Computed values

formula	space group	method	clamped-ion dielectric constant ε∞ for polaron modeling
Mo₂AlRbO₈	P-3m1	r²SCAN	2.87